B–I bond cleavage in adsorbed BI on Cu(111), leaving B* and I* by optB88-vdW//rev-vdW-DF2 (remark: not checked against measurements) → Δ<sub>r</sub>E for separately adsorbed species 0.36 eV
bare silicon (001) wafer surface, 2×1 reconstructed, reaction C (second layer) + Si (top layer) → C (top layer) + Si (second layer) (direct exchange between the top two layers; the two bonded atoms swap places directly, with no adatom or vacancy to help), 2.36 nm² cell by RPBE//r2SCAN+rVV10 (remark: not checked against measurements; a bare dimer is flat rather than buckled in some state; a structure isn't fully relaxed; its electronic state is in doubt) → transition-state energy relative to an intermediate 1.87 eV, reverse reaction barrier measured from an intermediate 2.24 eV, max(E<sub>j</sub> − E<sub>i</sub>) over all states i and later states j of the reaction path 1.89 eV
amorphous phase of In-Ga-Zn-O with 5:1:6 cation stoichiometry, hydroxyl's O at an O vacancy holding two H (charge +2) by LAK ΔSCF on r2SCAN geometries (remark: a learned potential made the glass; some sites include a lasting rearrangement of the glass) → 1σ of the O 1s CLS (N = 4 sites) 0.36 eV
amorphous Al2O3 with 7.2 OH per nm², reaction O-H* + MoCl5 → O-MoCl4* + HCl at a full inhibitor layer of pivalic acid (bound by tBuCOOH + OH* → C5H9O2* + H2O; 3.6 per nm²), less one molecule per cell,, 1.11 nm² cell by r2SCAN+rVV10 (remark: not checked against measurements; one patch of a glass that a learned potential made; the slab has a lower form) → reaction energy between isolated reactants and isolated products 0.18 eV
ligand redistribution Pt(CH<sub>3</sub>)<sub>2</sub>(CO)<sub>2</sub>(g) + BH<sub>3</sub>(g) → PtH(CH<sub>3</sub>)(CO)<sub>2</sub>(g) + BH<sub>2</sub>CH<sub>3</sub>(g) by r2SCAN-D4//ωB97X-D3(BJ) (remark: not checked against measurements) → ΔH<sub>rxn</sub> at 298 K -59.0 kJ/mol
β-Si3N4 [P63/m], Zr on Si's site, in its lowest form at each charge by DFT-HSE06 (remark: the supercell may bias an open shell's anisotropy; not checked against measurements) → (0/-1) charge transition level above the VBM at -1.5% hydrostatic volume change 4.524 eV, (0/-1) charge transition level above the VBM at +1.5% hydrostatic volume change 4.442 eV, (0/-1) charge transition level above the VBM at -2% biaxial strain in the (001) plane 4.551 eV, (0/-1) charge transition level above the VBM at +2% biaxial strain in the (001) plane 4.463 eV, Fermi level above E<sub>V</sub> at which the stable charge state changes between 0 and -1, for the lowest-energy defect orientation at -1% strain under uniaxial stress along [100] 4.468 eV, Fermi level above E<sub>V</sub> at which the stable charge state changes between 0 and -1, for the lowest-energy defect orientation at +1% strain under uniaxial stress along [100] 4.449 eV
isolated Al⁰–W⁰ atom pair, lowest electronic state found, spin-unrestricted by scalar-relativistic r2SCAN (remark: spin-contaminated, so the true ground state's may differ) → difference between the numbers of majority- and minority-spin electrons at 0.5 Å 1, difference between the numbers of majority- and minority-spin electrons at 2.2 Å 5
SiCl4 adsorbed on a free monolayer of h-BN, coverage 0.74 per nm², intact by RPA@PBEsol//r2SCAN+rVV10 (remark: not checked against measurements) → electronic adsorption energy ΔE<sub>ads</sub>, exothermic negative -0.29 eV